Simulation summary

When the CrNbO4 (100) surface in #119 (7.7 Å film) is calculated with LDA, the magnetization M is 0.50 μB/atom.